| Compound | Method | Remark | Thermochemical threshold at 0 K [eV] |
|---|---|---|---|
| gas-phase dissociative ionization e⁻ + GeMe(OMe)2 → GeMe(OMe)⁺ + OCH3 + 2 e⁻ | B2GP-PLYP-D3(BJ)//ωB97X-D3(BJ) | not checked against measurements | 10.35 |